First-principles data

CuHf2Ge4(101) surface (space group Cmcm) by r²SCAN -> surface energy 1.5 J/m2
ZnZr2(213) surface (space group I4/mmm) by r²SCAN -> surface energy 1.8 J/m2
Mg2InTaO6 (space group R3), (0001) surface by r²SCAN (remark: may be polar) -> surface energy 1.4 J/m2
Cr2W(101) surface (space group I4/mmm), NM calculation by r²SCAN -> surface energy 3.7 J/m2
CoTaSi(101) surface (space group Pnma), NM calculation by r²SCAN -> surface energy 3.0 J/m2
SnInO2(10-11) surface (space group R-3m) by r²SCAN -> surface energy 0.7 J/m2
ZnPtGe(110) surface (space group F-43m) by r²SCAN -> surface energy 1.1 J/m2
Be3Mo2B2(010) surface (space group Cmmm) by r²SCAN -> surface energy 1.5 J/m2
kappa-Mo4Zr9B(11-20) surface by r²SCAN -> surface energy 2.1 J/m2
BiIn2GaS6 (space group P21/m), (100) surface by r2SCAN+rVV10 -> surface energy 0.5 J/m2
YRa5O6(021) surface (space group C2/m) by r²SCAN -> surface energy 0.3 J/m2
rhombohedral lanthanum aluminum oxide(11-20) surface by r2SCAN+rVV10 -> surface energy 1.8 J/m2
AgCdAlTe3 (space group I-42d), (110) surface by r²SCAN -> surface energy 0.3 J/m2
SrLaO4(11-1) surface (space group Cm) by r2SCAN+rVV10 -> surface energy 0.7 J/m2
V6CoRh (space group Pm-3), (201) surface by r²SCAN -> surface energy 2.9 J/m2
Ca6Pd5 (space group Immm), (011) surface by r²SCAN -> surface energy 0.8 J/m2
NiHf4Ge4(001) surface (space group C2/m), NM calculation by r²SCAN -> surface energy 1.5 J/m2
Ba3Ge2Se7(10-1) surface (space group P21/c) by r2SCAN+rVV10 -> surface energy 0.5 J/m2
CaSr4Ba11O16(310) surface (space group I4/mmm) by r²SCAN -> surface energy 0.6 J/m2
In3ScS6(0001) surface (space group R3) by r²SCAN -> surface energy 0.3 J/m2
Ca4Cu3Al (space group Pmm2), (001) surface by r²SCAN -> surface energy 0.5 J/m2
Sn3CuBa2(012) surface (space group Fmmm) by r²SCAN -> surface energy 0.6 J/m2
B2 CdTm(100) surface by r²SCAN -> surface energy 1.3 J/m2
Tb3NaSe4(100) surface (space group Pm-3m) by r2SCAN+rVV10 -> surface energy 0.7 J/m2
211 MAX phase AlTi2C(0001) surface by r²SCAN -> surface energy 2.2 J/m2
Ga4Ba5Se10(110) surface (space group Cmme) by r²SCAN (remark: perhaps lowered by a distortion) -> surface energy 0.4 J/m2
CrSi2-type tantalum digermanide(0001) surface by r²SCAN -> surface energy 1.9 J/m2
Mg2Sc(021) surface (space group Cmcm) by r²SCAN -> surface energy 1.0 J/m2
Co4Fe5Ge(001) surface (space group C2/m) by r²SCAN -> surface energy 2.5 J/m2
ZrSr6O8(100) surface (space group Fm-3m) by r²SCAN -> surface energy 0.7 J/m2
SnCu2Li(10-11) surface (space group P63/mmc) by r²SCAN -> surface energy 1.1 J/m2
YNaS4(111) surface (space group P4/nbm) by r2SCAN+rVV10 -> surface energy 0.7 J/m2